DFT results

HSE06 gives the P jump along the O-Si⁴⁺-O unit around site 28 (Si-O-Si bond angles of 149° and 148°) in model E of the Si(111)-SiO2 interface at a strain of +3.7% and a total charge of +1 a formation energy (references: atom in bulk crystalline Si, host with the same charge) of 4.04 eV.
HSE06 gives H diffusion via Si⁰–Si¹⁺–O at a thick SiO2/Si(001) interface (model H, entry 29, d(Si–Si) = 2.36 Å, ∠Si–O–Si = 145°, q = +1) a formation energy (references: atom in bulk crystalline Si, host with the same charge) of -1.46 eV and an activation barrier Ea for the diffusion jump of 1.50 eV.